| compound | system | theory | result |
|---|---|---|---|
| OH/H co-terminated Si(100)-(2×1), one of each per dimer, OH aligned on one side of the row | recoil ejection of H from the surface, single recoil event of 3.692 eV, H knocked outward at 0° to the surface normal, starting 0.64 Å below the highest atom, 1 H-Si bond to the substrate, 1.18 nm² supercell at 0 K | r²SCAN molecular dynamics | normal translational energy E$_{n}$ of H at time 2.14 fs 2.61 eV; normal translational energy E$_{n}$ of H at time 4.92 fs 1.23 eV; normal translational energy E$_{n}$ of H at time 9.04 fs 0.55 eV; normal translational energy E$_{n}$ of H at time 14.85 fs 0.28 eV |
| initially bare β-Si3N4(10-10), then modified (added HF: 0.8 per nm²) | recoil ejection of H from the surface, single recoil event of 4.832 eV, H knocked outward at 0° to the surface normal, starting 1.33 Å below the highest atom, 1 H-N bond to the substrate, 1.32 nm² supercell at 0 K | r²SCAN molecular dynamics | normal translational energy E$_{n}$ of H at time 1.9 fs 2.95 eV; normal translational energy E$_{n}$ of H at time 4.7 fs 0.62 eV; normal translational energy E$_{n}$ of H at time 12.92 fs 0.14 eV; normal translational energy E$_{n}$ of H at time 22.79 fs 0.13 eV |